When fluorite-type SiO₂ is calculated with BKS (force field), the ΔE relative to P212121 is 749.7 meV per atom.